First-principles data

At the r2SCAN+rVV10 level, Y5ZrSb6 (C2/m, monoclinic) shows an elastic constant (C44) of 61.7 GPa, an elastic constant (C55) of 61.4 GPa, an elastic constant (C66) of 45.2 GPa, an elastic constant (C15) of -23.0 GPa, an elastic constant (C25) of 23.1 GPa and an elastic constant (C35) of -0.1 GPa.